Calculated properties

CaAs2O6 (P-31m, no. 162)
functional: evGW0
calculated electronic band gap: 7.2 eV

La3InTe6 (Cmc21)
functional: AMSET without the carriers' screening of phonons (r2SCAN's bands fitted to HSE06's, with spin-orbit coupling)
electron mobility at 900 K (AMSET): 7 cm²/(V s)
peak n-type thermoelectric power factor S²σ at 900 K from AMSET: 7.2 μW/(cm K²)
AMSET thermopower at n = 10¹⁹ cm⁻³ and T = 900 K: -461 uV/K
zT_max (n-type, 900 K, assumed κ_lat): 0.54
electron drift mobility along the second-best axis at T = 900 K from AMSET: 6 cm²/(V s)
inverse electron lifetime due to polar phonons in the impurity-free crystal at 900 K: 297.8 per ps

(20-1) Y2GeP surface (C2/m, no. 12)
functional: r2SCAN
electron work function: 3.1 eV

lutetium hafnium nitride LuHf4N5 (R-3m, no. 166)
functional: r2SCAN
magnetization M: 0.0 μB per atom

magnesium antimonide MgSb2 (Immm, no. 71)
functional: r2SCAN+rVV10
enthalpy of formation: -0.1 eV atom⁻¹

hafnium iron nitride Hf4FeN2 (Cmcm, no. 63)
functional: r2SCAN
enthalpy of formation: -1.2 eV atom⁻¹

Y-Cu-Hg compound Y2Cu2Hg (Cmmm, no. 65)
functional: r2SCAN, with independent particles
k_film(365 nm): 2.31
thin-film refractive index (n) at λ = 365 nm: 2.24

Ca-In compound CaIn7 (Fm-3m, no. 225)
functional: isotropic Eliashberg theory in r2SCAN
superconducting critical temperature T_c from the isotropic Eliashberg equations: 5.0 K